{"compound": "NbV3O8", "space_group": "Cm", "method": "r2SCAN+U", "largest atomic moment [μB]": 1.38, "magnetisation [T]": 0.00, "lead of parallel spins over the best other order [meV per magnetic atom]": -2}
{"compound": "stannite Cu2HgSiTe4", "space_group": "I-42m", "system": "temperature: 600, bands: hse06, carriers: electrons, doping: 19", "method": "strained cells' stresses (r2SCAN+rVV10)", "longitudinal modulus, as AMSET was given it [GPa]": 89}
{"compound": "Ba2HgGe", "space_group": "Fm-3m", "method": "DFT-r2SCAN", "remark": "with spin-orbit coupling", "energy above competing phases [meV/atom]": 32}
{"compound": "ordered Hf0.25Zr0.75N", "space_group": "Pm-3m, cubic", "system": "spin-orbit: if heavy", "method": "the bands' velocities (r2SCAN, with PBEsol's spin-orbit correction)", "plasma energy in r2SCAN, with any correction for spin-orbit coupling [eV]": 8.84}
{"compound": "WSb2O8", "space_group": "Pc", "method": "r2SCAN+rVV10", "density [g/cm³]": 7.21, "energy above competing phases [meV/atom]": 16, "cohesive energy [eV/atom]": 5.13}
{"compound": "MoWSe2S2(11-28) surface", "space_group": "P-6m2, hexagonal", "method": "r2SCAN+rVV10", "surface energy [J/m2]": 1.10}
{"compound": "K2BC3F", "space_group": "Pmm2, orthorhombic", "method": "DFT-HSE06", "formation energy [eV/atom]": -0.82}
{"compound": "marcasite-type ruthenium diarsenide", "method": "DFT-r2SCAN", "shear modulus [GPa]": 119, "Young's modulus [GPa]": 288}